trigonal Si$_6$Sn$_3$Ge$_2$C [P3] by PET-MAD-S 1.6 (machine-learned potential) => enthalpy of formation 0.22 eV atom⁻¹
monoclinic ZrTi$_2$N$_3$ [P2/m] by MACE-MPA-0 (machine-learned potential) => atomic volume 10.6 Å³ per atom
monoclinic Ge$_2$SSe$_3$ [C2], Br$_\text{Se}$ (site 1 of 2), +2% biaxial strain in the (100) plane ({001} in the parent tetragonal cell), 1/18 doping by RPBE => calculated widest DOS gap near the Fermi level E$_F$ 0.973 eV, calculated energy gap between occupied and unoccupied states 0.149 eV
3C-SiC [F$\bar{4}$3m] by PBE0@PBE => calculated smallest direct gap 6.409 eV [measured: smallest direct gap = 6.0 eV (cubic, 300 K)]